Calculated properties

Task: estimate the LDA result for Mn_Cu in Sr₂Cu intermetallic in #140 (1 of 8 replaced).
Answer: density of states within about 0.4 eV of the Fermi energy 0.881 states/eV per atom, spin polarization around the Fermi energy -11.58 %, total magnetization of the cell 3.717 Bohr magnetons and maximum atom-resolved spin moment 3.784 Bohr magnetons

Q: What does PBEsol give for a (11-20) slab of NaInSe₂ (sodium indium selenide) in #166 (slab thickness = 9.9 Å)?
A: The ionization energy is 4.95 eV.

Q: What does r2SCAN+rVV10 give for the (110) surface of Co3Cu2Al8 in Cmmm (19.6 Å film)?
A: The electron work function is 4.32 eV.

Q: What does rev-vdW-DF2 give for Sb_Si (site 3 of 4) in ordered TiPtGe₀.₅Si₀.₅ in #6 (1 of 8 replaced)?
A: The calculated largest gap near E_F is 0.936 eV and the calculated energy gap between occupied and unoccupied states is 0.000 eV.

Task: estimate the PBEsol result for Ba₂SrAlO (barium strontium aluminum oxide) in #123.
Answer: incompressibility 38 GPa

Task: estimate the r2SCAN result for a (100) slab of Zr₃Nb₂N₅ (zirconium niobium nitride) in #12 (slab thickness = 9.2 Å).
Answer: electron work function 4.38 eV

Q: What does PBEsol give for a neutral Cd vacancy in CdHgZn2Se4 in Pmm2 (32-atom cell, from the pure elements)?
A: The formation energy E_f is 2.91 eV.

Q: What does r2SCAN give for ordered Ga₀.₆Al₀.₄As in #119?
A: The a-axis lattice constant is 4.012 Å and the lattice parameter c is 28.35 Å.

Q: What does r2SCAN give for Sr₂Zn₃InGe₄ (strontium zinc indium germanide) in #115?
A: The a-axis lattice constant is 4.494 Å and the lattice parameter c is 10.68 Å.

Q: What does r2SCAN give for Fe_Zn in ilmenite-type ZnGeO₃ in #148 (1 of 8 replaced)?
A: The a-axis lattice constant is 4.970 Å, the lattice parameter c is 13.88 Å, the mean dopant-site bond length (CN = 3) is 2.032 Å and the ΔV/V (per-atom volumes) is 0.385 %.

Task: estimate the MACE-MPA-0 (machine-learned potential) result for Ta_Zn in ZnO (zinc oxide) (1 of 18 replaced).
Answer: substitution energy E_sub 0.54 eV

Task: estimate the r2SCAN+D3(BJ) result for a freestanding sheet of Ca₂HgBr₆ (calcium mercury bromide) in #12 (1-layer-thick film).
Answer: cleavage energy 0.18 J m⁻²

Task: estimate the HSE06 result for V_In⁰ in InSn₂Se₄ (indium tin selenide) in #122 (28-atom host supercell).
Answer: density of states within about 0.4 eV of the Fermi energy 0.255 states/eV per atom

Q: What does WC give for Sr_Ba in BaB₆ (barium boride) in #221 (1 of 4 replaced)?
A: The calculated energy gap between occupied and unoccupied states is 0.000 eV.

Task: estimate the OFR2 result for Hf_Al in NiAs-type AlAs in #194 (1 of 18 replaced) (remark: doubtful).
Answer: density of states within about 0.4 eV of the Fermi energy 0.148 states/eV per atom

Q: What does PBEsol give for Te_Zn⁰ (site 6 of 6) in MgZn₆Te₇ (magnesium zinc telluride) in #160 (42-atom host supercell)?
A: The mean outward relaxation of the nearest neighbours around the defect is 0.304 Å and the max. displacement of host atoms is 0.472 Å.